marcasite-type ruthenium diarsenide (010) surface, 15.4 Å film
functional: HSE06
remark: doubtful: the step to a band edge, which was taken from another method's bands, may not hold here
electron affinity: 4.73 eV

wurtzite aluminum monophosphide (112̄0) surface (space group #186), 15.5 Å film
functional: HSE06
electron affinity: 3.54 eV

rhombohedral InGa₄Sb₅ (112̄0) surface (space group #160), 4.5 Å film
functional: PBE
electron affinity: 3.87 eV

trigonal Mg₂ZnO₃ (112̄0) surface (space group #164), 6.0 Å film
functional: HSE06
electron affinity: 2.80 eV